Simulation summary

r²SCAN+U run on yttrium cobalt iron oxide (Y2CoFeO6) in C2/m, monoclinic finished: magnetisation μ0M = 0.54 T
DFT (r2SCAN) run on MoO2 in P-421m finished: magnetisation μ0M = 0.013 T, electron spin polarisation at εF = 13 %